Calculated properties

| Formula | Space group | Case | Theory | Remark | Result |
|---|---|---|---|---|---|
| Zn3CdHfO6 | R3m | - | PBEsol | - | near-Fermi-level density of states (DOS, window half-width ≈ 0.4 eV) 0.267 states/eV per atom |
| NiSi2P3 | Cm | Cm order | PBEsol | - | near-Fermi-level density of states (DOS, window half-width ≈ 0.4 eV) 0.306 states/eV per atom; ΔE relative to the Imm2 configuration 45.88 meV atom⁻¹ |
| PtTiNb2S8 | P3m1 | at 3 GPa | GFN1-xTB (tight binding) | - | near-Fermi-level density of states (DOS, window half-width ≈ 0.4 eV) 0.909 states/eV per atom |
| Ta3Si | I-4 | - | AM05 | - | near-Fermi-level density of states (DOS, window half-width ≈ 0.4 eV) 0.664 states/eV per atom |
| Pt6AgAuZn4 | I4/mmm | - | r2SCAN+rVV10 | - | near-Fermi-level density of states (DOS, window half-width ≈ 0.4 eV) 0.290 states/eV per atom |
| ordered TaW0.5Mo0.5Se4 | P-6m2 | - | LAK | - | near-Fermi-level density of states (DOS, window half-width ≈ 0.4 eV) 0.336 states/eV per atom |
| Sc3VN4 | P2/c | - | PBEsol | - | near-Fermi-level density of states (DOS, window half-width ≈ 0.4 eV) 0.353 states/eV per atom; largest on-site spin moment 0.593 μB |
| Nb2WVO8 | Cmmm | - | PBEsol | not the ground state | near-Fermi-level density of states (DOS, window half-width ≈ 0.4 eV) 0.508 states/eV per atom; spin polarisation in the vicinity of the Fermi level 13.73 % |
| Ir3Rh3Pt2Al8 | Fmm2 | Fmm2 order with 43% unlike pairs | MS1 | - | near-Fermi-level density of states (DOS, window half-width ≈ 0.4 eV) 0.260 states/eV per atom |
| Ti3Ag3Au | Cmmm | -2.4% biaxial strain in the (010) plane | MS-B86bl | - | near-Fermi-level density of states (DOS, window half-width ≈ 0.4 eV) 0.502 states/eV per atom; spin polarisation in the vicinity of the Fermi level 11.62 %; largest on-site spin moment 0.670 μB |
| Sc3SnP2 | P63/mmc | - | PBEsol | - | near-Fermi-level density of states (DOS, window half-width ≈ 0.4 eV) 0.268 states/eV per atom; Hill shear modulus 55.66 GPa; Young's modulus E in the Hill approximation 137.6 GPa; C11 148.0 GPa; C12 51.06 GPa; C13 57.13 GPa |
| RhSn2 | Cmce | +1% biaxial strain in the (010) plane | PBEsol | - | near-Fermi-level density of states (DOS, window half-width ≈ 0.4 eV) 0.381 states/eV per atom; energy difference ΔE with respect to the unstrained lattice 2.512 meV atom⁻¹; mean in-plane stress σ_∥ (positive = tensile) 1.972 GPa |